At the DFT (r2SCAN) level, Y$_2$TaCo$_2$ [No. 71] shows an elastic constant (C44) of 24.9 GPa, an elastic constant (C55) of 41.7 GPa and an elastic constant (C66) of 49.4 GPa.

At the DFT (r2SCAN) level, YZrMn$_4$Ge$_4$ [No. 123] shows a mean Bader basin volume (Y) of 15.7 Å³, a mean Bader basin volume (Zr) of 16.4 Å³, a mean Bader basin volume (Mn) of 13.5 Å³ and a mean Bader basin volume (Ge) of 21.5 Å³.

At the DFT (r2SCAN) level, Pa$_2$N$_2$Po [No. 139] shows an interband ε2 (3 eV) of 9.5 and an interband ε2 (5 eV) of 9.4.

According to DFT (r2SCAN), AgGa$_5$Bi [No. 123] has an electrons per atom (filled shells, Ag 4d) of 9.7, a band centre from the Fermi level (filled shells, Ag 4d) of -5.44 eV, an electrons per atom (filled shells, Ga 4s) of 1.3, a band centre from the Fermi level (filled shells, Ga 4s) of -5.54 eV, an electrons per atom (filled shells, Ga 4p) of 1.9 and a band centre from the Fermi level (filled shells, Ga 4p) of -4.08 eV.